r2SCAN predicts that rutile GeO2 in P42/mnm (+1.8% shear strain between [001] and [100]) has a long-wavelength refractive index (mean over directions) of 2.003. Experimentally, unstrained GeO2 (tetragonal, rutile, P42/mnm) has a refractive index of 2.05. r2SCAN predicts that GaB5P6 in P31m (remark: doubtful) has a long-wavelength refractive index (mean over directions) of 3.034. PBEsol gives HgMgO2 in R-3m a long-wavelength refractive index (mean over directions) of 2.301. PBEsol gives Cd4MgS5 in I-4 a long-wavelength refractive index (mean over directions) of 2.398. PBEsol predicts that GaSiO3 in P-31m has a long-wavelength refractive index (mean over directions) of 1.885 and a birefringence (extraordinary less ordinary index) of 0.083. PBEsol gives ScCsS2 in R-3m a long-wavelength refractive index (mean over directions) of 2.482 and a birefringence (extraordinary less ordinary index) of -0.234. PBEsol predicts that MgSiO3 in R32 has a long-wavelength refractive index (mean over directions) of 1.818 and a birefringence (extraordinary less ordinary index) of 0.007. Measurements on MgSiO3 (enstatite, Pbca) find a size of the birefringence of 0.01 (at 589 nm). Measurements on MgSiO3 (phase not stated) find a refractive index of 1.65 (at 589 nm). PBEsol predicts that SnTi2GeO8 in Cmmm has a long-wavelength refractive index (mean over directions) of 2.425. PBEsol predicts that GaCu2ScO4 in P-3m1 has a long-wavelength refractive index (mean over directions) of 2.463. PBEsol predicts that AlPSSe3 in P1 has a long-wavelength refractive index (mean over directions) of 2.610. r2SCAN predicts that AlMg2AgSe4 in I-42m has a long-wavelength refractive index (mean over directions) of 2.246 and a birefringence (extraordinary less ordinary index) of -0.056. PBEsol gives LiBTiO4 in I-4 a long-wavelength refractive index (mean over directions) of 1.895 and a birefringence (extraordinary less ordinary index) of -0.022. PBEsol gives BaZnOTe in P63mc a long-wavelength refractive index (mean over directions) of 2.515 and a birefringence (extraordinary less ordinary index) of -0.393. PBEsol gives Al3P2As in P-4m2 a long-wavelength refractive index (mean over directions) of 2.947. PBEsol gives SrZrO2S in P4mm a long-wavelength refractive index (mean over directions) of 2.225 and a birefringence (extraordinary less ordinary index) of 0.140. r2SCAN predicts that Nb2S5 in Fdd2 has a long-wavelength refractive index (mean over directions) of 2.222. PBEsol gives NbScO4 in C2/m a long-wavelength refractive index (mean over directions) of 2.163. PBEsol predicts that BiTlF6 in R-3m (remark: doubtful: two programs disagree under PBEsol) has a long-wavelength refractive index (mean over directions) of 1.726. PBEsol gives CaBaSbBr in R-3m a long-wavelength refractive index (mean over directions) of 2.425. PBEsol gives Al2TeSe4 in I4/m a long-wavelength refractive index (mean over directions) of 3.097. PBEsol predicts that Ga4AlP5 in I-4 has a long-wavelength refractive index (mean over directions) of 3.179 and a birefringence (extraordinary less ordinary index) of -0.002. PBEsol predicts that CsLiCdTe2 in I-4m2 has a long-wavelength refractive index (mean over directions) of 2.485. PBEsol predicts that Al3GaIn2P6 in P-4m2 has a long-wavelength refractive index (mean over directions) of 3.088. PBEsol gives Pb2TeCl2 in P-3m1 a long-wavelength refractive index (mean over directions) of 2.987. PBEsol gives MgB2SiO6 in R-3 a long-wavelength refractive index (mean over directions) of 1.779 and a birefringence (extraordinary less ordinary index) of -0.113. r2SCAN+D3(BJ) gives CaSn2Se3 in Immm (+0.75% shear strain between [001] and [010]) (remark: doubtful) a long-wavelength refractive index (mean over directions) of 3.975. PBEsol predicts that Al5GaN5As in R3 has a long-wavelength refractive index (mean over directions) of 2.473. PBEsol gives VScO4 in Cmcm a long-wavelength refractive index (mean over directions) of 2.123. PBEsol predicts that Ca2SrAs2 in P-3m1 has a long-wavelength refractive index (mean over directions) of 2.736. PBEsol predicts that Sn2ZrSiO8 in Cmm2 has a long-wavelength refractive index (mean over directions) of 2.131. PBEsol predicts that CdLiSBr in P3m1 has a long-wavelength refractive index (mean over directions) of 2.095. PBEsol gives CsCaAs in P4/nmm a long-wavelength refractive index (mean over directions) of 2.510.